Simulation summary

We ran r²SCAN+rVV10 on the reaction O-H* + Mo(MeCp)(CO)2(NO) → O-Mo(CO)2(NO)* + MeCpH (Mo(MeCp)(CO)2(NO) = dicarbonyl(methylcyclopentadienyl)(nitrosyl)molybdenum) at a full inhibitor layer of acetic acid (bound by AcOH + OH* → C2H3O2* + H2O; 5.4 per nm²) on amorphous Al2O3 with 7.2 OH per nm² (1.11 nm² cell) (remark: one patch of a glass that a learned potential made; the reference layer relaxed to a lower form; the slab has a lower form) and found that its Bader net atomic charge of the reacting O at the saddle point is -1.43 e, its Bader net atomic charge of the reacting H at the saddle point is 0.40 e, its Bader net atomic charge of the reacting Mo at the saddle point is 1.82 e and its Bader net atomic charge of the reacting C at the saddle point is -0.20 e.